First-principles data

## polar orthorhombic (Pca21) HfO2 with Ce on 12.5% of the cation sites, clamped to the polar phase's (001) plane at 0% biaxial strain, in its own lowest orientation, one quasi-random Hf28Ce4O64 cell
DFT (PBEsol) results
remark: not checked against measurements
minimum pseudocubic lattice parameter: 5.071 Å
second-longest pseudocubic lattice parameter: 5.103 Å
longest pseudocubic lattice parameter: 5.266 Å

## lutetium-doped o-HfO2 (Pbcn), dopant content 6.25% of cation sites, compensating oxygen-vacancy content 1.56% of oxygen sites, film constrained in plane to the (001) net of the polar phase, biaxially strained by -2%, own lowest-energy orientation, alloy modeled by one Hf30Lu2O63 SQS
r2SCAN meta-GGA results
remark: not checked against measurements
minimum pseudocubic lattice parameter: 4.940 Å
second-longest pseudocubic lattice parameter: 5.149 Å
longest pseudocubic lattice parameter: 5.724 Å

## tetragonal Hf0.5Zr0.5O2:Sc,W (P42/nmc, 12.5% Sc and 6.25% W relative to all cations), relaxed lattice parameters and positions (zero stress), one Hf13Zr13Sc4W2O64 SQS, no configurational averaging
r2SCAN+rVV10 results
remark: not checked against measurements; the tetragonal cell is distorted, and is tetragonal only on average
minimum pseudocubic lattice parameter: 5.054 Å
second-longest pseudocubic lattice parameter: 5.073 Å
longest pseudocubic lattice parameter: 5.233 Å

## monoclinic (P21/c) HfO2 with N on 3.12% of the anion sites and H on 3.12% of the anion sites, stress-free, Hf32O60N2H2 cell
HSE06 hybrid DFT results
remark: not checked against measurements
minimum pseudocubic lattice parameter: 5.134 Å
second-longest pseudocubic lattice parameter: 5.169 Å
longest pseudocubic lattice parameter: 5.303 Å

## nonpolar orthorhombic Pbcn Hf0.5Zr0.5O2 co-doped with 3.12% Al on the cation sublattice and 1.56% H on the anion sublattice, relaxed lattice parameters and positions (zero stress), one Zr16Hf15AlO63H SQS, no configurational averaging
r2SCAN+rVV10 results
remark: not checked against measurements
minimum pseudocubic lattice parameter: 4.950 Å
second-longest pseudocubic lattice parameter: 5.185 Å
longest pseudocubic lattice parameter: 5.666 Å

## Sn-doped antipolar orthorhombic Pbca ZrO2 with 6.25% of the cation sites occupied by Sn, film constrained in plane to the (001) net of the polar phase, biaxially strained by +2%, own lowest-energy orientation, alloy modeled by one Zr30Sn2O64 SQS
DFT (PBEsol) results
remark: not checked against measurements
minimum pseudocubic lattice parameter: 4.937 Å
second-longest pseudocubic lattice parameter: 5.149 Å
longest pseudocubic lattice parameter: 5.368 Å